Calculated properties

We ran HISS on a Re$_{\mathrm{Ga}}$ center in GaN (total spin moment of 1 μB in the +3 charge state and 2 μB in the +2 charge state) (remark: such values missed their lab check) and found that its spectral width of the emission at T = 0 K (e⁻ capture, initial q = +3) is 0.48 eV. We ran DD-r2SCAN on a V$_{\mathrm{Si}}$-O$_{\mathrm{C}}$ pair in 4H-SiC (on a hexagonal C lattice site and a quasi-cubic Si lattice site, total spin moment 1 μB in the +1 charge state and 2 μB in the 0 charge state) (remark: may be a broken-symmetry spin state; such values missed their lab check) and found that its spectral width of the emission at T = 0 K (e⁻ capture, initial q = +1) is 0.34 eV and its emission bandwidth at 0 K for hole capture by a center of charge 0 is 0.35 eV. We ran r2SCAN on a Cr$_{\mathrm{Si}}$ center in β-Si$_3$N$_4$ [P6$_3$/m, #176] (total spin moment of 2 μB in the 0 charge state and 3 μB in the -1 charge state) (remark: such values missed their lab check) and found that its spectral width of the emission at T = 0 K (e⁻ capture, initial q = 0) is 0.58 eV and its emission bandwidth at 0 K for hole capture by a center of charge -1 is 0.58 eV. When a P$_{\mathrm{O}}$ center in monoclinic HfO$_2$ [P2$_1$/c, #14] (O sublattice position coordinated by 3 Hf atoms, mean separation 2.08 Å, total spin magnetization 0 μB (charge state +7), 1 μB (charge state +6)) is calculated with HISS (remark: it has rearranged away from the named sites; one charge is never the lowest (negative U); an unsure charge correction; the host also self-traps holes; such values missed their lab check), the emission bandwidth at 0 K for hole capture by a center of charge +6 is 0.74 eV. When Te on O's site in alpha-quartz SiO2 [P3221] (net spin 2 μB at charge +2 and 1 μB at charge +1, in a metastable form at charge +1) is calculated with DD-r2SCAN (remark: such values missed their lab check), the spectral width of the emission at T = 0 K (e⁻ capture, initial q = +2) is 0.56 eV and the emission bandwidth at 0 K for hole capture by a center of charge +1 is 0.56 eV. We ran r2SCAN on a Ta$_{\mathrm{Si}}$ center in Si (total spin moment of 1 μB in the 0 charge state and 2 μB in the -1 charge state) (remark: such values missed their lab check) and found that its spectral width of the emission at T = 0 K (e⁻ capture, initial q = 0) is 0.06 eV and its emission bandwidth at 0 K for hole capture by a center of charge -1 is 0.06 eV. When a Ru$_{\mathrm{i}}$ center in corundum (Al$_2$O$_3$) (total spin moment of 1 μB in the +1 charge state and 2 μB in the 0 charge state) is calculated with HSE06 (remark: the spin is unsure; such values missed their lab check), the emission bandwidth at 0 K for hole capture by a center of charge 0 is 0.75 eV. When a H$_{\mathrm{i}}$-V$_{\mathrm{O}}$ pair in β-Ga$_2$O$_3$ [C2/m, #12] (O site surrounded by 3 Ga atoms averaging 1.91 Å away, m$_{tot}$(q = +2) = 1 μB, m$_{tot}$(q = +1) = 0 μB, q = +1 not in its ground-state configuration) is calculated with HSE06 (remark: one charge is never the lowest (negative U); the pair isn't bound at some charges; such values missed their lab check), the spectral width of the emission at T = 0 K (e⁻ capture, initial q = +2) is 0.48 eV. We ran HISS on a S$_{\mathrm{O}}$ center in monoclinic InGaZnO$_4$ [P2/m, #10] (cation-ordered structure, O site coordinated by 1 Ga + 3 In, average distance 2.15 Å, total magnetic moment 1 μB for q = +5 and 0 μB for q = +4, metastable configuration for q = +4) (remark: it has rearranged away from the named sites; one charge is never the lowest (negative U); an unsure charge correction; such values missed their lab check) and found that its spectral width of the emission at T = 0 K (e⁻ capture, initial q = +5) is 0.69 eV. We ran r2SCAN on a Ni$_{\mathrm{C}}$ center in cubic diamond (C) (total spin moment of 1 μB in the +1 charge state and 2 μB in the 0 charge state) (remark: the spin is unsure; such values missed their lab check) and found that its emission bandwidth at 0 K for hole capture by a center of charge 0 is 0.22 eV. When a P$_{\mathrm{O}}$ center in bixbyite In$_2$O$_3$ (total spin moment of 1 μB in the +2 charge state and 0 μB in the +1 charge state) is calculated with DD-r2SCAN (remark: it has rearranged away from the named sites; one charge is never the lowest (negative U); such values missed their lab check), the spectral width of the emission at T = 0 K (e⁻ capture, initial q = +2) is 0.44 eV. We ran HISS on a N$_{\mathrm{Al}}$ center in AlN (N↑ − N↓ equivalent to 1 μB at q = +3 and 0 μB at q = +2, higher-lying local minimum at q = +2) (remark: such values missed their lab check) and found that its spectral width of the emission at T = 0 K (e⁻ capture, initial q = +3) is 0.61 eV. We ran r2SCAN on Rh on Zr's site in monoclinic ZrO2 [P21/c] (net spin 0 μB at charge -1 and 1 μB at charge -2) (remark: one charge is never the lowest (negative U); the host also self-traps holes; such values missed their lab check) and found that its emission bandwidth at 0 K for hole capture by a center of charge -2 is 0.53 eV.